Calculated properties

## C$_{2}$SiZr [R3m], (11$\bar{2}$0) surface, 4.9 Å thick film
PBE+rVV10L results
remark: doubtful: it includes the strain energy of another functional's geometry
surface energy γ: 1.77 J m-2

## BiSSbTe$_{2}$ [C2/m], (010) surface, 6.3 Å thick film
PET-OMAD-S+D3(BJ) (machine-learned potential) results
surface energy γ: 0.76 J m-2

## ordered InAs$_{0.2}$Sb$_{0.8}$ [I$\bar{4}$m2], (100) surface, 7.0 Å thick film
DFT-PBE results
surface energy γ: 0.38 J m-2

## Co$_{3}$Mn [Pmmm], (110) surface, 4.0 Å thick film
MEAM (force field) results
remark: doubtful: the cells may differ in a second way, such as a distortion that only some of them made, so their differences needn't come from the stated change
surface energy γ: 1.85 J m-2

## copper disulphide [Pnnm], (100) surface, 11.8 Å thick film
SevenNet-0 (machine-learned potential) results
surface energy γ: 0.33 J m-2

## HgSSeZn [R3m], (11$\bar{2}$0) surface, 8.1 Å thick film
DFT (r2SCAN) results
remark: doubtful: it includes the strain energy of another functional's geometry
surface energy γ: 0.30 J m-2

## ordered Sb$_{2}$S$_{1.5}$Te$_{1.5}$ [C2/m], (010) surface, 8.1 Å thick film
DFT (LDA) results
surface energy γ: 0.40 J m-2

## NiRu [R$\bar{3}$m], (10$\bar{1}$0) surface, 5.3 Å thick film
SevenNet-l3i5 (machine-learned potential) results
surface energy γ: 2.35 J m-2

## Ag [R-3m], (0001) surface, 21.0 Å film
DFT-PBEsol results
surface energy γ: 0.99 J m-2
measured: Ag (Fm-3m): mean surface energy = 1.14 J/m² (crystal-vapour)

## AlInN$_{5}$Sc$_{2}$Y [Imm2], (010) surface, 6.9 Å thick film
PET-OMat-S (machine-learned potential) results
surface energy γ: 0.84 J m-2

## CaP$_{2}$Pd$_{2}$ [I4/mmm], (100) surface, 6.2 Å thick film
r2SCAN+rVV10 results
remark: doubtful: it includes the strain energy of another functional's geometry
surface energy γ: 1.26 J m-2

## wolframite-type scandium orthotantalate, (010) surface, 17.0 Å thick film
DFT (r2SCAN) results
surface energy γ: 1.05 J m-2